the C1 Ge3 Si2 (100) surface (space group Imm2) (5.5 Å film) was studied in r²SCAN, where its calculated E<sub>gap</sub> equals 0.00 eV.